First-principles data

* V_O near the SiO2/4H-SiC(11-20) interface, z = 4.7 Å into a-SiO2 (z = 0 at interface 2), bonding neighbors: 2 Si: r2SCAN (remark: one site in one model; shallow levels aren't counted) q(EF = E_VBM), 4H-SiC 2 e, thermodynamically stable charge state with the Fermi level at the 4H-SiC CBM 0.00 e